Formula	Space group	System	Theory	Surface energy [J/m2]
barium germanide Ba7Ge6	Pnma	(121) face, terminated by Ba (out of BaGe) over Ba, a half layer of Ba4Ge4, Ba3Ge, Ge, Ge (out of BaGe) and Ba	r²SCAN	0.6